crystal  method  remark  result
Im-3m V(110) on F-43m GaSb(110)  r2SCAN+rVV10  this method failed a lab check: work of separation  work of separation 2.72 J/m²
face-centered cubic Au(111)/cubic Tl2PtCl6(111)  r2SCAN+rVV10  this method failed a lab check: work of separation  work of separation 0.612 J/m²
Pnnm NiSb2(110) on Fd-3m ZnGa2O4(110)  r2SCAN+rVV10  this method failed a lab check: work of separation  work of separation 1.09 J/m²
MgBr<sub>2</sub>(0001) grown on GeSe(100)  r2SCAN+rVV10  -  work of separation 0.227 J/m²; shortest distance across 3.51 Å; interface dipole -0.131 eV
MgCl<sub>2</sub>(0001) grown on HgCdTe<sub>2</sub>(100) [zincblende (110)]  r2SCAN+rVV10  -  work of separation 0.139 J/m²; shortest distance across 3.75 Å; interface dipole -0.0325 eV
RuO<sub>2</sub>(100) grown on Ba<sub>2</sub>BiSbO<sub>6</sub>(10-14)  r2SCAN+rVV10  this method failed a lab check: work of separation  work of separation 1.28 J/m²
MgCl<sub>2</sub>(0001) grown on Rb<sub>2</sub>PtS<sub>2</sub>(011), fit 2  r2SCAN+rVV10  -  work of separation 0.204 J/m²; shortest distance across 3.32 Å; interface dipole 0.0665 eV
PbS(100) grown on TeO<sub>2</sub>(101)  r2SCAN+rVV10  -  work of separation 0.458 J/m²; shortest distance across 2.52 Å; interface dipole 0.0466 eV